Calculated properties

With PBE, we obtain for In_Hf in a sheet of HfTiS₂Se₂ (25% In doping) a work function of 5.82 eV.